Computed values

When B incorporated on the S sublattice in NiAs-type TiS (substituted fraction x = 1/18) is calculated with DFT-r2SCAN, the length of lattice vector a is 3.275 Å, the cell length c is 6.347 Å, the average distance from the dopant site to its 6 nearest neighbors is 2.331 Å and the volumetric strain based on volume per atom is -0.590 %.
When Te incorporated on the I sublattice in cubic ordered NaBr0.25I0.75 (Pm-3m) (substituted fraction x = 1/12) is calculated with DFT-r2SCAN, the length of lattice vector a is 6.345 Å, the average distance from the dopant site to its 6 nearest neighbors is 3.197 Å and the volumetric strain based on volume per atom is 0.259 %.